Calculated properties

At the r²SCAN level, LaAgSi in P63/mmc shows a bare plasma frequency ωpl of 1.90 eV, a √⟨v_F²⟩ of 4.73 ×10⁵ m/s, an interconnect figure of merit ρλ of 71.4 ×10⁻¹⁶ Ω m², a smallest principal plasma frequency of 0.97 eV, a largest intraband plasma frequency of 2.22 eV and a resistivity × MFP along the best axis of 54.5 ×10⁻¹⁶ Ω m².
At the r²SCAN level, the Mössbauer signal from 99Ru nuclei in InRuCoNb in No. 216 shows a Ru IS vs. Ru metal of -0.24 mm/s, a Mössbauer quadrupole coupling of ruthenium of -0.04 mm/s, an EFG tensor eigenvalue Vzz for Ru of -0.58 ×10²¹ V/m² and a quadrupole asymmetry parameter for ruthenium of 0.00.
At the r²SCAN+rVV10 level, ScTl₂CsI₆ in No. 146 shows a cell volume per atom of 46.4 A^3/atom.
At the r²SCAN+rVV10 level, CrS₆F₂ in No. 12 shows a maximum spin moment within an atomic sphere of 3.12 μ_B.